r2SCAN-D4//PBE0-D3(BJ) run on gas-phase reaction In(iPr-amd)3 + H2O → In(OH)(iPr-amd)2 + HiPr-amd, iPr-amd: N,N'-diisopropylacetamidinato (remark: not checked against measurements; the saddle lies below the separated products; the barrier from the reactants' complex may be much higher) finished: one-step enthalpic barrier at 298 K, measured from the isolated reactants = -7.7 kJ mol⁻¹